Computed values

Q: What does ωB97M-V//ωB97X-D3(BJ) give for the dissociation of CrH2⁻ into CrH⁻ and H in the gas phase (remark: not checked against measurements; a ground state's spin is unsure; spin-contaminated)?
A: The dissociation energy (T = 0 K) is 2.98 eV.